Simulation summary

Calculations on GaRu<sub>3</sub>V<sub>2</sub> (P4/mmm, No. 123) with r²SCAN yield a cell volume per atom of 13.4 Å³ per atom.
With r²SCAN, we obtain for Co<sub>5</sub>Fe<sub>3</sub> (Fmmm, No. 69) a Fe 3d contribution to N(E<sub>F</sub>) in states per eV per Fe atom of 0.40 and a Co 3d contribution to N(E<sub>F</sub>) in states per eV per Co atom of 0.53.
With r²SCAN, we obtain for InMnY<sub>4</sub> (C2/m, No. 12) a maximum spin moment within an atomic sphere of 3.43 μB.
With r2SCAN+rVV10, we obtain for C<sub>3</sub>H<sub>10</sub>N<sub>9</sub>NaO<sub>5</sub> (Pc, No. 7) an energy above the ground-state hull of 256 meV per atom, an energy of cohesion of 4.20 eV/atom and a ρ of 1.79 g/cm^3.